| crystal | symmetry | method | formation energy per atom [eV/atom] |
|---|---|---|---|
| Y4SiPSe2 | P2/m | DFT-r2SCAN | -1.82 |
| CoPtNiCuAl4 | I4mm | DFT-r2SCAN | -0.66 |
| RhRu3La2Si2P2 | C2 | SOGGA | -1.09 |
| ScTaS4 | P2/m | vdW-DF | -1.60 |